Computed values

Q: What does optB88-vdW//rev-vdW-DF2 give for the reaction Mo(PhMe)2* → Mo(PhMe)* + PhMe* on Mo(110) precovered with 9.1 O per nm² (1.75 nm² cell) (remark: the same calculation in rev-vdW-DF2 missed its lab check on clean surfaces' barriers; includes a transfer of charge that depends on the cell, and is probably overstated; the barrier may be too high, as the path starts above the reactants' lowest state; the path may rise further; only an estimate, as no saddle converged)?
A: The barrier height from the adsorbed reactant to the transition state is 1.89 eV.

Task: estimate the r²SCAN result for hydrogen at an interstitial site next to the fluorine self-interstitial (H_i–F_i) in cubic CaF2 in Fm-3m, #225 (charge 0, C3v symmetry, local vibrational mode: the 4th highest of 4, mostly of atoms other than the defect's H and F) (remark: may lie within the host's longitudinal optical band).
Answer: squared mass-weighted eigenvector weight on an F at 2.47 Å from the defect's F, largest of the 4 F atoms at that distance 0.10, fractional contribution to the kinetic energy of the mode from one fluorine atom located 2.40 Å from the defect fluorine 0.08, share of the mode's kinetic energy on an F 2.47 Å from the defect's F, the 2nd highest in share of 4 such 0.08, fraction of the mode's kinetic energy on the 3rd-highest of the 4 F atoms 2.47 Å from the defect's F 0.07, share of the mode's kinetic energy (on an F 2.47 Å from the defect's F, the 4th highest in share of 4 such) 0.06 and squared amplitude of the normalized mass-weighted eigenvector on a Ca atom 2.43 Å from the defect H 0.03